ωB97M-V//ωB97X-D3(BJ) gives the gas-phase dissociation NbCl4(OiPr)⁺ → NbCl4 + OiPr⁺ (rearranged) (remark: not checked against measurements; the ion is at best metastable) an E_diss at 0 K of -0.70 eV. ωB97M-V//ωB97X-D3(BJ) predicts that the gas-phase dissociation YCp2H⁺ (rearranged) → YCp2 + H⁺ (remark: not checked against measurements) has an E_diss at 0 K of 9.66 eV. ωB97M-V//ωB97X-D3(BJ) gives the gas-phase dissociation TiCl3(hfac)⁻ → TiCl2(hfac)⁻ + Cl (hfac: hexafluoroacetylacetonato) (remark: not checked against measurements; far from the other functionals; spin-contaminated) an E_diss at 0 K of 3.11 eV. ωB97M-V//ωB97X-D3(BJ) gives the NC4H8⁻ + BCl2 fragmentation channel of gas-phase BCl2(NC4H8)⁻ (ligand: pyrrolidino) (remark: not checked against measurements; the ion is at best metastable; a dipole-bound anion wouldn't show in this basis) an E_diss at 0 K of 4.25 eV.